LDA predicts that TiSc$_{2}$As$_{3}$ (P$\bar{3}$m1) has a DOS near E$_{F}$ (about ±0.2 eV) of 0.432 states/eV per atom.
MACE-MPA-0 (machine-learned potential) gives InPt$_{2}$Cr (P4/mmm) (under biaxial strain of +1.2% in the (001) plane) a ΔE vs. the undeformed cell of 1.983 meV per atom and a mean in-plane stress σ$_{∥}$ (positive = tensile) of 1.544 GPa.
In the lab, HgS (trigonal) shows a band gap of 2.0 eV (approximate value). HSE06 gives HgS (P3m1) a computed E$_{g}$ of 0.35 eV.
HISS gives BiScBa$_{2}$N$_{6}$ (P4/mmm) (+1.6% uniaxial strain parallel to [110]) a computed E$_{g}$ of 0.00 eV.